DFT results

| Crystal | Symmetry | Case | Method | Remark | Result |
|---|---|---|---|---|---|
| ZrSiO4 | I41/amd | P on Si's site next to P on Si's site, charge 0, atom: P with 3 O at 1.56 to 1.59 Å and 1 Si at 2.33 Å, part of the defect | HSE06 ΔSCF on r²SCAN geometries | such values missed their lab check, which had only other elements | core-level P 2p binding-energy shift (relative to P on Si's site at charge +1) -2.43 eV |
| Si2N2O | Cmc21 | P on Si's site next to P on Si's site, charge 0, atom: P with 1 O at 1.61 Å and 2 N at 1.76 to 1.78 Å, part of the defect | PBEsol ΔSCF on r²SCAN geometries | such values missed their lab check, which had only other elements | core-level P 2p binding-energy shift (relative to P on Si's site at charge +1) -3.09 eV |
| zinc-blende InP | F4̄3m | Y substitutional on In, charge 0, atom: P with 3 In at 2.55 Å and 1 Y at 2.68 Å, 2.7 Å from the defect | HSE06 ΔSCF on r²SCAN geometries | such values missed their lab check, which had only other elements; one k-point can split like atoms by about 0.3 eV | core-level P 2p binding-energy shift (relative to the perfect crystal) -0.34 eV |
| zinc-blende GaP | F-43m | Te on P's site next to a vacancy of Ga, charge -2, atom: P with 3 Ga at 2.31 to 2.32 Å, 2.2 Å from the defect | HSE06 ΔSCF on r²SCAN geometries | such values missed their lab check, which had only other elements; one k-point can split like atoms by about 0.3 eV | core-level P 2p binding-energy shift (relative to the perfect crystal) -1.40 eV |
| HfSiO₄ | I4₁/amd | P substitutional on Si adjacent to a La substitutional on Hf, charge 0, atom: P with 4 O at 1.53 to 1.55 Å, part of the defect | HSE06 ΔSCF on r²SCAN geometries | such values missed their lab check, which had only other elements | core-level P 2p binding-energy shift (relative to P on Si's site at charge +1) -0.49 eV |